Computed values

N on O's site next to a vacancy of O in beta-Ga2O3 in C2/m (on the O site with 3 Ga neighbours at a mean 1.91 Å and the O site with 4 Ga neighbours at a mean 2.01 Å, net spin 0 μB at charge +1 and 1 μB at charge 0, in a metastable form at charge +1) was studied in DD-r2SCAN + one-dimensional multiphonon theory with HSE06 coupling (remark: one charge is never the lowest (negative U); one vibration describes it poorly; from an extrapolated curve; other routes probably dominate; such values missed their lab check badly, and real capture can be far faster), where its electron trapping cross-section at 300 K, direct multiphonon mechanism, trap charge +1 before capture equals 7.2e-15 cm². Ga on Si's site next to interstitial Fe in diamond cubic Si in Fd-3m (net spin 4 μB at charge +1 and 3 μB at charge 0) was studied in HSE06 + one-dimensional multiphonon theory (remark: the carrier changes its orbital on the way; from an extrapolated curve; other routes probably dominate; such values missed their lab check badly, and real capture can be far faster), where its hole capture cross-section σ_p at 300 K via direct multiphonon emission, defect charge q = 0 before capture equals 1.1e-17 cm², its hole capture cross-section σ_p at 150 K via direct multiphonon emission, defect charge q = 0 before capture equals 4.7e-18 cm², its hole capture cross-section σ_p at 450 K via direct multiphonon emission, defect charge q = 0 before capture equals 1.8e-17 cm², its hole capture coefficient C_p at 300 K by direct multiphonon capture, initial charge state 0 equals 1.7e-10 cm³/s and its E_a of the hole-capture cross-section σ_p(T) around 300 K (initial charge state q = 0) equals 0.03 eV.